galena (lead(II) sulfide) (Fm-3m, No. 225) | PET-OMat-S (machine-learned potential) | bulk modulus K: 49 GPa [lab value: bulk modulus 62 GPa (cubic, polycrystal, 293 K)]
monoclinic IrCoNi2Si4 (Pm, No. 6), +2.4% biaxial strain in the (001) plane | PET-MAD-S 1.6 (machine-learned potential) | atomic volume: 12.8 Å^3/atom
orthorhombic Li2BiNbO6 (Amm2, No. 38) | GGA-PBE (remark: doubtful) | average electron effective mass: 0.66 mₑ
tetragonal BaSbPO2 (P4/mmm, No. 123) | MS2 | computed VBM–CBM gap: 0.00 eV
trigonal ordered AlTe0.25Se0.25S0.5 (P3m1, No. 156) | PBE+D3(BJ) | lowest ω_opt(Γ) (< 0 if imaginary): 24.02 1/cm
monoclinic In2Sn5 (C2/m, No. 12) | GGA-PBE | distance from indium to the closest atom in its first coordination shell: 3.251 Å | maximum distance from In to its first-shell neighbors: 3.910 Å
TiSSe, isolated sheet | GGA-PBE | mean density of states in a window of roughly ±0.2 eV centred on EF: 0.273 states/eV per atom | average in-plane Young's modulus of the sheet: 62.39 N/m
tetragonal PbSi2N4 (I-42d, No. 122) | GGA-PBE (remark: doubtful) | static εr: 17.1
PtPd2NiSi4 (Pm), +0.75% biaxial strain in the (001) plane | GGA-PBE | maximum distance from Ni to its first-shell neighbors: 2.515 Å | out-of-plane strain ε⊥ for the (001) orientation: -0.812 %
L12 ZnPt3 (Pm-3m, No. 221), on the lattice of MnPt3 | GGA-PBE | mean density of states in a window of roughly ±0.2 eV centred on EF: 0.854 states/eV per atom | mean Fermi speed: 4.475 10⁵ m/s
monoclinic copper thiophosphate (Cu3PS4) (Pm, No. 6) | GGA-PBEsol | heat of formation: -0.22 eV atom⁻¹
ordered W0.5Mo0.5Te2, isolated sheet, -1.2% biaxial strain in its plane | HSE06@PBE | ionization potential: 4.84 eV
orthorhombic TiTaSi (Ima2, No. 46) | optB88-vdW | mean density of states in a window of roughly ±0.2 eV centred on EF: 0.607 states/eV per atom
orthorhombic ordered RbCl0.6Br0.4 (Immm, No. 71), +0.5% biaxial strain in the (001) plane | optB88-vdW (remark: doubtful) | direction-averaged hole mass mh (harmonic mean): 1.937 mₑ
indium(I) chloride (InCl), isolated sheet | revPBE | ionization potential: 5.25 eV
orthorhombic ordered Ge0.25Si0.75O2 (Immm, No. 71), +4.5% shear strain between [010] and [001] | AM05 | average electron effective mass: 0.40 mₑ